Calculated properties

When rhombohedral Ba2LaTaO6 in R-3 is calculated with hybrid DFT (HSE06) (remark: doubtful: the cell's symmetry or starting geometry may have kept it from a lower structure), the lowest optical phonon at the zone centre (negative if imaginary) is 31.08 cm⁻¹.
We ran DFT (r2SCAN) on cubic Zn4OTe3 in P-43m (ε_biax = +3% in the (001) plane) and found that its lowest optical phonon at the zone centre (negative if imaginary) is 59.31 cm⁻¹.
We ran DFT (PBEsol) on trigonal Cd3HgBe2Te6 in P3m1 and found that its lowest optical phonon at the zone centre (negative if imaginary) is 16.96 cm⁻¹.
We ran MACE-MPA-0 (machine-learned potential) on trigonal InGa3Al2P6 in P3m1 and found that its lowest optical phonon at the zone centre (negative if imaginary) is 43.67 cm⁻¹.